DFT results

With transition-state theory on ωB97M-V//r2SCAN+rVV10, we obtain for the reaction Si-H* + Hf(NEtMe)4 → Si-Hf(NEtMe)3* + HNEtMe (Hf(NEtMe)4 = tetrakis(ethylmethylamido)hafnium) on α-cristobalite SiO₂(101) surface with 4.9 Si-H groups per nm² (cell footprint 1.63 nm², gas pressure set to 10 Pa) (remark: r2SCAN+rVV10 missed its lab check on sticking probabilities; with estimated vibrations) a base-10 logarithm of the unimolecular rate constant from the adsorbed state in s⁻¹ at 250 °C of -4.8. Calculations on the reaction O-H* + MoO2Cl2 → O-MoO2Cl* + HCl at a full inhibitor layer of (dimethylamino)trimethylsilane (bound by SiMe3(NMe2) + H* → SiC3H9* + C2H7N; 3.1 per nm²) on HfO₂(-111) (monoclinic, hydroxylated, terminal OH 2.3/nm², bridging OH 2.3/nm²) (cell footprint 1.31 nm², gas pressure set to 10 Pa) with transition-state theory on optB88-vdW//r2SCAN+rVV10 (remark: not checked against measurements; from a constrained structure, not a true saddle; the products lie above the transition state; with estimated vibrations) yield a base-10 logarithm of the unimolecular rate constant from the adsorbed state in s⁻¹ at 400 °C of 1.6.